Simulation summary

Ni2 Y4 Zn3 in P2/m, (012) slab, spin-paired calculation
functional: r²SCAN
E_surf: 1.1 J m-2

Ga1 Li1 O1 Y2 in P4/mmm, (100) slab
functional: r²SCAN
E_surf: 1.2 J m-2

V3C in P6322, (30-31) surface
functional: r²SCAN
E_surf: 3.0 J m-2

Ca2 Ge3 Pd4 in Cmce, (101) slab
functional: r²SCAN
E_surf: 0.9 J m-2

TeSe in P3121, (11-20) surface
functional: r2SCAN+rVV10
E_surf: 0.2 J m-2

K2Sn2O3 in I213, (110) surface
functional: r2SCAN+rVV10
E_surf: 0.7 J m-2

Mg7In5 in P4/mmm, (103) surface
functional: r²SCAN
E_surf: 0.7 J m-2

chalcopyrite CdGeP2, (116) slab
functional: r²SCAN
E_surf: 0.8 J m-2

Co2 Cu1 Fe8 in C2/m, (201) slab
functional: r²SCAN
E_surf: 2.5 J m-2

K2Ga3 in I4/mmm, (102) surface
functional: r²SCAN
remark: perhaps lowered by a distortion
E_surf: 0.4 J m-2

TeSeO4 in Ima2, (010) surface
functional: r²SCAN
E_surf: 0.4 J m-2

Ti2InN MAX phase, (10-11) slab
functional: r²SCAN
E_surf: 1.7 J m-2

gamma-MoC in P-6m2, (10-11) slab
functional: r²SCAN
E_surf: 3.5 J m-2

Au1 Ca2 Si2 in C2/m, (001) slab
functional: r²SCAN
E_surf: 0.9 J m-2

Cl3 Cs1 Mg1 in P63/mmc, (11-20) slab
functional: r2SCAN+rVV10
E_surf: 0.3 J m-2

Ca2BiMnO6 in P21/c, (11-2) surface
functional: r²SCAN
E_surf: 0.7 J m-2

scheelite-type KTcO4 in I41/a, (114) surface
functional: r²SCAN
E_surf: 0.2 J m-2

La2 Sr1 Te4 in I-42d, (112) slab
functional: r²SCAN
E_surf: 0.5 J m-2

Rh1 Sm1 Sn1 in P-62m, (20-21) slab
functional: r²SCAN
E_surf: 1.2 J m-2

K2TeI6 in P21/c, (001) surface
functional: r2SCAN+rVV10
E_surf: 0.2 J m-2

B3 Li1 S6 Sr1 in Cc, (10-1) slab
functional: r2SCAN+rVV10
E_surf: 0.5 J m-2

Pr3Rh2Sn2 in Pbcm, (100) surface
functional: r²SCAN
E_surf: 0.9 J m-2

CaAg2SnS4 in P-42m, (001) surface
functional: r²SCAN
E_surf: 0.2 J m-2

Mg1 O1 Zr3 in Cmcm, (001) slab
functional: r²SCAN
E_surf: 1.5 J m-2

Al1 Bi1 Mg14 in P-6m2, (0001) slab
functional: LDA
E_surf: 0.6 J m-2

Co3 Mn5 in Cmmm, (001) slab
functional: r²SCAN
E_surf: 2.3 J m-2

Ga1 Ni2 in P63/mmc, (11-23) slab, spin-paired calculation
functional: r²SCAN
E_surf: 2.0 J m-2

Cu1 Na1 S2 in P21/c, (010) slab
functional: r2SCAN+rVV10
E_surf: 0.5 J m-2

Fe3 Pt3 Ti2 in Pmmm, (001) slab
functional: r²SCAN
E_surf: 2.3 J m-2

Co1 S1 Se1 in P213, (210) slab
functional: r²SCAN
E_surf: 0.7 J m-2

Cu1 Ga2 Li6 in R-3m, (12-32) slab
functional: r²SCAN
remark: perhaps lowered by a distortion
E_surf: 0.6 J m-2

Al1 Fe3 Mn2 in Cmmm, (100) slab
functional: r²SCAN
E_surf: 2.1 J m-2